## SrAgBiS3 (P21/m, no. 11)
DFT-r2SCAN results
atomic volume: 24.8 Å³/atom

## GeZrO3 (R3m, no. 160)
DFT-r2SCAN results
remark: doubtful
CBM effective mass: 1.12 m_e

## TaFe4Zn (F-43m)
MACE-MPA-0 (machine-learned potential) results
atomic volume: 12.9 Å³/atom

## aluminium antimonide (P63/mmc, no. 194)
DFT-PBEsol results
calculated bandgap: 0.00 eV
lab value: AlSb (phase not stated): band gap = 1.6 eV (indirect, conduction minimum near X)